Simulation summary

## V_O with added S near the a-HfO₂/a-InGa₃Zn₂O₈ interface, a-InGa₃Zn₂O₈ side of interface 1, d = 0.7 Å
HSE results
remark: one site in one model; the glass itself may hold the carrier; includes a wider rearrangement of the stack; an unsure charge correction; this method missed its lab check
thermodynamic charge-state transition energy (+6/0) measured from the valence band top of amorphous InGa₃Zn₂O₈: 2.52 eV